First-principles data

[HSEsol] Cr3Si-type Nb3Pt, yttrium dopant on a niobium site (Y(Nb)), 1-in-24 replacement: DOS within ~0.4 eV of EF = 0.729 states/eV per atom